Computed values

| Formula | Symmetry | Case | Functional | Remark | Result |
|---|---|---|---|---|---|
| MoGeSi | No. 107 | - | r2SCAN | - | mean density of states in a window of roughly ±0.4 eV centred on EF 0.146 states/eV per atom |
| BaTiTe3 | No. 194 | - | PBE | - | mean density of states in a window of roughly ±0.4 eV centred on EF 0.496 states/eV per atom |
| Ti6Ir7Al16 | No. 225 | - | optB86b-vdW | doubtful | mean density of states in a window of roughly ±0.4 eV centred on EF 0.468 states/eV per atom |
| TiNbN2 | No. 25 | C at the N position (next to 4 Nb and 2 Ti), 12.5% C-doped | PBE | - | mean density of states in a window of roughly ±0.4 eV centred on EF 0.628 states/eV per atom |
| SrAl4 | No. 139 | - | rev-vdW-DF2 | - | mean density of states in a window of roughly ±0.4 eV centred on EF 0.272 states/eV per atom |
| beta-MgPd3 | - | neutral vacancy on the Pd sublattice, calculated in a cell of 32 atoms | PBEsol | doubtful | mean density of states in a window of roughly ±0.4 eV centred on EF 0.796 states/eV per atom |
| WN | No. 186 | C at the N position, site fraction 1/18 | r2SCAN | - | mean density of states in a window of roughly ±0.4 eV centred on EF 0.629 states/eV per atom |
| Li2Fe2PAs | P4mm | neutral Li-on-P antisite, 24-atom cell | PBE | - | mean density of states in a window of roughly ±0.4 eV centred on EF 0.493 states/eV per atom; spin polarization near the Fermi level -23.20 %; total spin magnetic moment of the cell 6.004 Bohr magnetons; maximum spin magnetic moment on a single atom 1.884 Bohr magnetons |
| HfZr5N6 | No. 47 | P at the N position (site 4 of 4), site fraction 1/12 | PBE | - | mean density of states in a window of roughly ±0.4 eV centred on EF 0.326 states/eV per atom |
| NbWS3Se | P3m1 | Br substituting for S (site 3 of 3), 8.33% Br | vdW-DF | - | mean density of states in a window of roughly ±0.4 eV centred on EF 0.473 states/eV per atom |
| HfTaSi | Fmmm | - | PBE | - | mean density of states in a window of roughly ±0.4 eV centred on EF 0.534 states/eV per atom |
| Ba2Ag2PBi | P-6m2 | Cs substituting for Ba, 25% Cs | PBE+D4 | - | mean density of states in a window of roughly ±0.4 eV centred on EF 0.206 states/eV per atom |
| MnCoB4 | Pmm2 | - | PBEsol | - | mean density of states in a window of roughly ±0.4 eV centred on EF 0.301 states/eV per atom |
| TiMoS2Se2 | No. 156 | As at the S position (next to 3 Mo), site fraction 1/8 | LDA | - | mean density of states in a window of roughly ±0.4 eV centred on EF 0.443 states/eV per atom |
| TaNb2V2N5 | No. 156 | - | PW91 | doubtful: the average over energy may be far from the value at the Fermi level itself, and can even change the other way | mean density of states in a window of roughly ±0.4 eV centred on EF 0.160 states/eV per atom |
| ordered W0.75Mo0.25Si2 | No. 10 | As at the Si position (site 1 of 4), 12.5% As-doped | LDA | - | mean density of states in a window of roughly ±0.4 eV centred on EF 0.210 states/eV per atom |
| ThPt3 | No. 194 | - | PBEsol | - | mean density of states in a window of roughly ±0.4 eV centred on EF 0.276 states/eV per atom; GH 49.78 GPa; E_Hill 137.9 GPa; c11 302.7 GPa; c12 148.4 GPa; c13 153.6 GPa |
| Ag6InSn | No. 123 | - | r2SCAN+SOC | - | mean density of states in a window of roughly ±0.4 eV centred on EF 0.293 states/eV per atom |
| Pd5CdSe | No. 123 | Pt at the Pd position (11-fold site), 20% Pt-doped | SCAN | - | mean density of states in a window of roughly ±0.4 eV centred on EF 0.330 states/eV per atom |
| ordered W0.5Mo0.5N | No. 194 | Cl at the N position, site fraction 1/16 | AM05 | - | mean density of states in a window of roughly ±0.4 eV centred on EF 0.467 states/eV per atom |
| TiTaMo2Si8 | No. 21 | - | PBEsol | - | mean density of states in a window of roughly ±0.4 eV centred on EF 0.395 states/eV per atom |
| PbGe7 | No. 25 | - | PBEsol | - | mean density of states in a window of roughly ±0.4 eV centred on EF 0.090 states/eV per atom |
| Ti3NbC2 | No. 44 | - | PBE | - | mean density of states in a window of roughly ±0.4 eV centred on EF 0.624 states/eV per atom |
| TaW3S4Se4 | No. 156 | - | r2SCAN+rVV10 | - | mean density of states in a window of roughly ±0.4 eV centred on EF 0.186 states/eV per atom |
| Cd5In3 | No. 156 | - | PBE+D3(BJ) | - | mean density of states in a window of roughly ±0.4 eV centred on EF 0.387 states/eV per atom |
| cubic ZrC | - | - | PBE | - | mean density of states in a window of roughly ±0.4 eV centred on EF 0.161 states/eV per atom |
| Hf2ZrCN2 | No. 107 | Ti at the Hf position (next to 1 C and 5 N), 10% Ti-doped | r2SCAN | - | mean density of states in a window of roughly ±0.4 eV centred on EF 0.239 states/eV per atom |
| NbSSe | - | sheet | PBE | doubtful | mean density of states in a window of roughly ±0.4 eV centred on EF 0.687 states/eV per atom |
| InPbTe2 | No. 166 | Cl at the Te position, 12.5% Cl-doped | RPBE | - | mean density of states in a window of roughly ±0.4 eV centred on EF 0.430 states/eV per atom |
| AlBNSb | R3m | - | r2SCAN+rVV10 | - | mean density of states in a window of roughly ±0.4 eV centred on EF 0.127 states/eV per atom |
| Zr3C2 | R-3c | neutral Zr vacancy, 30-atom cell | r2SCAN | - | mean density of states in a window of roughly ±0.4 eV centred on EF 0.565 states/eV per atom |
| CSi3 | No. 156 | - | PBEsol | - | mean density of states in a window of roughly ±0.4 eV centred on EF 0.240 states/eV per atom |